{"formula": "4H-silicon carbide", "case": "Pd_C center, 4H polytype, hexagonal (h) C site, neutral", "xc": "r2SCAN", "radial distance R of the 3 nearest Si atoms from Pd [Å]": 2.25, "Pd–Si bond-stretching stiffness for each of the 3 Si atoms closest to Pd [eV/Å²]": 11.2, "separation between palladium and its 4th closest neighboring silicon atom [Å]": 2.28, "k_stretch(Pd–Si) for the 4th nearest Si [eV/Å²]": 10.8}